VO(OH) (space group Pna21) by r²SCAN -> mass density 4.24 g cm⁻³, energy relative to competing phases 8 meV/atom, electronic density of states at the Fermi level N(E_F) 0.03 per eV per atom [lab value: VO(OH) (montroseite, Pnma): density = 4 g/cm³]
NiRh4In3 (space group Im-3m) by PBEsol -> modulus of rigidity (G) 64 GPa, E 173 GPa
Al2MoO6 (space group Pbcn) by r²SCAN -> V/N 10 Å³/atom
(ClOF3)(ClF3) (space group P212121) by r2SCAN+rVV10 -> formation enthalpy -0.6 eV/atom
Fe2O(AsF6)4F (space group Pmc21) by r2SCAN+U+rVV10 -> maximum on-site magnetic moment 3.66 μB, saturation magnetic polarisation J_s 0.00 T, energy by which FM order is favored over the best competing order -7 meV per magnetic atom
SrCaV2O6 (space group Pmc21) by r²SCAN -> mass density 4.90 g cm⁻³, energy relative to competing phases 16 meV/atom, crystal binding energy relative to isolated atoms 6.04 eV/atom, electronic density of states at the Fermi level N(E_F) 0.27 per eV per atom
In13P11S3 (space group Cc) by r2SCAN+rVV10 -> modulus of rigidity (G) 28 GPa, E 72 GPa
LaNi3Tc4O12 (space group Im-3) by r²SCAN -> formation enthalpy -1.7 eV/atom
CaFe2S4 (space group P-3m1) by r2SCAN+rVV10 -> V/N 22 Å³/atom
NiWO4 (space group I41md) by r2SCAN+U -> mass density 7.82 g cm⁻³, energy relative to competing phases 64 meV/atom
LaMnF6 (space group P42/m) by r2SCAN+U -> maximum on-site magnetic moment 3.29 μB, saturation magnetic polarisation J_s 0.00 T, energy by which FM order is favored over the best competing order -1 meV per magnetic atom
Mn2Ni2GeTe (space group I-42d) by r²SCAN -> modulus of rigidity (G) 52 GPa, E 135 GPa